Calculated properties

Task: estimate the PBE result for O2Ti (space group P42/nmc, no. 137) (under 6 GPa).
Answer: ΔH relative to the CaF₂-type structure -141.9 meV/atom